DFT results

1. Fe impurity at the bcc-Mo Σ19(116)[1-10] STGB, Mo substitutional site, 0.9 Å off the boundary plane, 1 solute/0.61 nm²: r²SCAN (remark: this method missed its lab check) solute binding energy relative to a substitutional site in bulk Mo, negative if bound -0.84 eV